compound; case; functional; remark; enthalpy relative to the separated reactants at 298 K [kJ mol⁻¹]
reactant-side complex (Si(OCH₃)₃(CH₂CH₂CH₃) + Si(O)(OSiH₃)₃ → Si(OCH₃)₃(CH₂CH₂CH₂) + Si(OH)(OSiH₃)₃, gas phase); "doublet; second reactant: a molecular model of a non-bridging oxygen, which is an Si-O radical; surface modeled: silica"; r²SCAN-D4//ωB97X-D3(BJ); not checked against measurements; -43.5
the product complex of the gas-phase ligand exchange IrF6 + Zn(C2H5)2 → Ir(C2H5)F5 + Zn(C2H5)F; quartet; r²SCAN-D4//ωB97X-D3(BJ); "not checked against measurements; strong spin-orbit coupling is left out"; -310.3
encounter complex of TaF₅ and HN(CH₃)₂ in the gas-phase protolysis yielding Ta(N(CH₃)₂)F₄ and HF; spin multiplicity 1; ωB97M-V//ωB97X-D3(BJ); not checked against measurements; -150.6
gas-phase pre-insertion complex of CuCl and SiF₂ leading to Cu(SiClF₂); spin multiplicity 1; r²SCAN-D4//ωB97X-D3(BJ); not checked against measurements; -188.7
entrance-channel complex of the gas-phase SiHCl₃ + (CH₃)₂NNH₂ → SiCl₃NHN(CH₃)₂ + H₂ protolysis; spin multiplicity 1; PBE0-D3(BJ)//ωB97X-D3(BJ); not checked against measurements; -27.5
an intermediate of the gas-phase ligand exchange NbF5 + Al(CH3)2Cl → NbClF4 + Al(CH3)2F; singlet, with both the old and the new bonds; PBE0-D3(BJ)//ωB97X-D3(BJ); not checked against measurements; -110.6
reactant complex of the gas-phase reaction Ru(C2H5)Cp(CO) + B(OH)(OSiH3)2 → RuH(OB(OSiH3)2)(C2H5)Cp(CO); "singlet; second reactant: a molecular model of boron's hydroxyl; surface modeled: silica"; r²SCAN-D4//ωB97X-D3(BJ); not checked against measurements; -32.4
the product complex of the gas-phase protolysis CoCl2 + HI → CoClI + HCl; quartet; r²SCAN-D4//ωB97X-D3(BJ); not checked against measurements; -52.0
reactant complex of the gas-phase abstraction Rh(cod)Cp + OH → Rh(cyclo[CH2CH2CHCHCH2CHCHCH])Cp + H2O; "doublet; cod: 1,5-cyclooctadiene"; r²SCAN-D4//ωB97X-D3(BJ); not checked against measurements; -80.1
reactant complex (RC) for the ligand-exchange reaction Ga(CH₃)₃ + Al(CH₃)₂Cl → Ga(CH₃)₂Cl + Al(CH₃)₃ in the gas phase; spin multiplicity 1; PBE0-D3(BJ)//ωB97X-D3(BJ); not checked against measurements; -67.3
reactant complex of the gas-phase reaction Ru(tmm)(CO)2 + Si(NH2)(OSiH3)3 → RuH(NHSi(OSiH3)3)(tmm)(CO)2; "singlet; second reactant: a molecular model of an amino group on oxide; surface modeled: silicon oxynitride; tmm: trimethylenemethane"; PW6B95-D3(BJ)//ωB97X-D3(BJ); not checked against measurements; -114.8
the product complex of the gas-phase silylation Al(CH3)2Cl + Si2H6 → Al(SiH3)(CH3)Cl + SiH3CH3; singlet; PW6B95-D3(BJ)//ωB97X-D3(BJ); not checked against measurements; -28.3
product complex that precedes separation into SiCl₃(CH₂CH₂CH₂) and Si(OH)(OSiH₃)₃ in the vapor-phase SiCl₃(CH₂CH₂CH₃) + Si(O)(OSiH₃)₃ reaction; "doublet; second reactant: a molecular model of a non-bridging oxygen, which is an Si-O radical; surface modeled: silica"; r²SCAN-D4//ωB97X-D3(BJ); not checked against measurements; -114.9
an intermediate of the gas-phase ligand exchange MoCl5 + AlI3 → MoCl4I + AlClI2; doublet, with both the old and the new bonds; PW6B95-D3(BJ)//ωB97X-D3(BJ); not checked against measurements; -107.4
product complex of the gas-phase reaction Si(CH3)2(N(CH3)2)2 + HOSiH2OSiH2OH → Si(CH3)2(N(CH3)2)(OSiH2OSiH2OH) + HN(CH3)2; "singlet; second reactant: a molecular model of a pair of neighbouring silanols; surface modeled: silica"; PW6B95-D3(BJ)//ωB97X-D3(BJ); not checked against measurements; -127.5
intermediate in the gas-phase ligand-exchange reaction MoOF₄ + AlCl₃ → MoOClF₃ + AlCl₂F; singlet spin state, old bonds retained alongside the new; PW6B95-D3(BJ)//ωB97X-D3(BJ); not checked against measurements; -107.4
the product complex of the gas-phase ligand exchange Ir(acac)(CO)2 + AlH3 → IrH(CO)2 + AlH2(acac); "singlet; acac: acetylacetonate"; PBE0-D3(BJ)//ωB97X-D3(BJ); not checked against measurements; -143.8
the reactant complex of the gas-phase reaction MoO2Br2 + Si(OSiH3)3 → MoO2Br + SiBr(OSiH3)3; "doublet; second reactant: a molecular model of an E′ centre, which is a threefold Si with an unpaired electron; surface modeled: silica"; PBE0-D3(BJ)//ωB97X-D3(BJ); not checked against measurements; -29.4
the reactant complex of the gas-phase ligand exchange MoH2Cp2 + AlCl3 → MoH2CpCl + AlCpCl2; singlet; PW6B95-D3(BJ)//ωB97X-D3(BJ); not checked against measurements; -154.5
gas-phase pre-insertion complex of PtCl₂(CO)₂ and SiF₂ leading to Pt(SiClF₂)Cl(CO)₂; spin multiplicity 1; ωB97M-V//ωB97X-D3(BJ); not checked against measurements; -30.3
an intermediate of the gas-phase ligand exchange Ti(N(CH3)2)4 + AlH3 → TiH(N(CH3)2)3 + AlH2(N(CH3)2); singlet, with both the old and the new bonds; PW6B95-D3(BJ)//ωB97X-D3(BJ); not checked against measurements; -144.5
gas-phase complex formed by MoOF₄ and Si(OOH)(OSiH₃)₃ before they react to give MoO(OOSi(OSiH₃)₃)F₃ with loss of HF; "singlet; second reactant: a molecular model of a hydroperoxide; surface modeled: silica"; ωB97M-V//ωB97X-D3(BJ); not checked against measurements; -76.8
reactant complex of the gas-phase ligand exchange Si(CH3)3(N(CH3)2) + SiH2Cl2 → SiCl(CH3)3 + SiH2ClN(CH3)2; spin multiplicity 1; ωB97M-V//ωB97X-D3(BJ); not checked against measurements; -23.2
product-side complex on the gas-phase ligand-exchange pathway from NbF₅ + AlI₃ to NbF₄I + AlFI₂; spin multiplicity 1; r²SCAN-D4//ωB97X-D3(BJ); not checked against measurements; -125.5